ZrB2 in P6/mmm, dissolved Fe, rich limits set by the pure elements or spontaneous vacancies, ignoring other compounds by DFT (r2SCAN) (remark: this method missed its lab check; may not be converged with the cell's size; this route is in doubt) -> activation energy for Zr-vacancy-mediated diffusion at equilibrium under Zr-rich conditions, referenced to the most stable site 11.20 eV, equilibrium E$_a$ for Zr-vacancy-assisted diffusion from the ground-state site, B-rich 6.71 eV
ZrC in Fm$\bar{3}$m, solute Fe atoms, element-rich limits at μ$_i$ = μ$_i$(pure element) or where a vacancy formation energy reaches zero, other compounds neglected by optB86b-vdW on r2SCAN geometries (remark: the same calculation in r2SCAN missed its lab check; this route is in doubt) -> activation energy for Zr-vacancy-mediated diffusion at equilibrium under Zr-rich conditions, referenced to the most stable site 10.04 eV, equilibrium E$_a$ for Zr-vacancy-assisted diffusion from the ground-state site, C-rich 8.80 eV